crystal & system & method & remark & result \\
\hline
BCl₃/α-quartz SiO₂(0001), geminal silanol density 9.7 nm⁻² & molecular adsorption, coverage 0.70 nm⁻² & r²SCAN+rVV10 & - & length of the shortest adsorbate-to-surface B-O bond 1.55 Å; shortest H···Cl hydrogen-bond distance (surface O-H donor) 2.18 Å; largest Δr(B–Cl) upon adsorption 0.115 Å \\
BCl3 adsorbed on GaN(0001), with OH on three in four of the top Ga atoms and H2O on the rest & coverage 0.95 per nm², intact & r²SCAN+rVV10 & the slab has an unscreened polarization field; the surface is metastable, as it has a lower form; at best metastable, as a reacted form is lower in r2SCAN+rVV10; a bond of the surface opens & length of the shortest adsorbate-to-surface B-O bond 1.35 Å; shortest H···Cl hydrogen-bond distance (surface O-H donor) 2.02 Å; largest Δr(B–Cl) upon adsorption 0.213 Å \\
BF3 adsorbed on TiN(111), with a full layer of O in the places of the next N, and H on one O in three & coverage 1.08 per nm², intact & r²SCAN+rVV10 & an idealized termination & length of the shortest adsorbate-to-surface B-O bond 1.52 Å; shortest H···F hydrogen-bond distance (surface O-H donor) 1.76 Å; largest Δr(B–F) upon adsorption 0.083 Å \\